Calculated properties

1. SnSiO4(010) surface [Cmmm], t_film = 12.9 Å: GGA-PBEsol surface energy γ 1.24 J m-2
2. NiAl6 [R-3m], (11-20) surface, 7.0 Å film: GGA-PBEsol average DOS within approximately ±0.2 eV of the Fermi level 0.448 states/eV per atom
3. Ge3Si3N8 [C2]: r2SCAN0 calculated widest gap in the density of states around EF 5.678 eV, calculated E_LUMO − E_HOMO 5.678 eV
4. PtCuAl3 [P3m1]: RPBE average DOS within approximately ±0.4 eV of the Fermi level 0.216 states/eV per atom